First-principles data

Formula  Space group  Case  Functional  Remark  Result
IrOs3Y2  R-3m  (0001) surface plane  DFT (r2SCAN)  -  surface energy γ 2.06 J/m²
BaFeO4  Pnma  -  DFT (r2SCAN)  -  crystallographic density D_x 4.69 g/cm3; E_hull (compound itself excluded from the hull) -12 meV/atom; cohesion energy 4.91 eV atom⁻¹
nickel metavanadate (NiV2O6)  C2/m  (20-3) surface plane  r²SCAN+U  -  surface energy γ 0.65 J/m²
AlSbTeZn  Cc  -  DD-r²SCANH with spin-orbit coupling  -  DD-r2SCANH minimum direct gap minus fundamental gap 0.07 eV
Mg4Re25  I-43m  -  DFT (r2SCAN)  -  B_0 307 GPa
Cd15ZnSe16S16  P1  -  DFT (r2SCAN)  -  formation enthalpy -0.46 eV atom⁻¹
Cu3S2Se2V  Cmm2  -  r²SCANh  -  magnetization M 0.00 μ_B/atom
Sr2Ru3O8  C2/m  -  hybrid DFT (HSE06)  -  theoretical band gap 1.90 eV
Ge3W5  I4/mcm  (110) surface plane  DFT (r2SCAN)  -  surface energy γ 1.49 J/m²
BaLi2SnTe4  I-42m  -  r²SCAN+rVV10  -  magnetization M 0.00 μ_B/atom
IrV7  I4/mmm  (114) surface plane  DFT (r2SCAN)  -  vacuum work function 4.76 eV
O12Sb4Si3  I-43d  (110) surface plane  r²SCAN+rVV10  -  surface energy γ 1.00 J/m²
CeN2Sm  R-3m  -  DFT (r2SCAN)  4f moments left out; the magnetic order is undecided  magnetization M 0.17 μ_B/atom
Al3CuSc2  R-3m  -  DFT (r2SCAN)  -  rms Fermi velocity 4.82 10⁵ m/s; plasma energy along the a direction 4.64 eV; plasma frequency along the b axis 4.64 eV; intraband plasma frequency for c-axis polarisation 5.10 eV
AgScSi2O6  C2/c  -  hybrid DFT (HSE06)  -  magnetization M 0.00 μ_B/atom
CsCl-type RuV  -  (111) surface plane  DFT (r2SCAN)  -  surface energy γ 2.79 J/m²